Within RPBE//rev-vdW-DF2, Co(CH2CHCH2)(CO)_ads on cobalt (0001) (remark: the same calculation in rev-vdW-DF2 missed its lab check) is found to have a formation energy (against Co(s), CH4(g), H2O(g) and H2(g)) of 5.75 eV.